Simulation summary

CrF3 (R-3c) / PBEsol / formation energy: -2.61 eV per atom [experimental value: formation enthalpy = -277 kcal/mol, or -3 eV/atom (298 K)]
B1 hafnium(IV) carbide / optB88-vdW / formation energy: -1.03 eV per atom [experimental value: formation enthalpy = -218.8 kJ/mol, or -1.134 eV/atom (cubic, 298 K)]
Ba2BiInSe5 (#36) / vdW-DF2 / formation energy: -1.28 eV per atom
chromium(III) sulphate (#148) / PBEsol / formation energy: -1.58 eV per atom [experimental value: formation enthalpy = -695.7 kcal/mol, or -1.775 eV/atom (298 K)]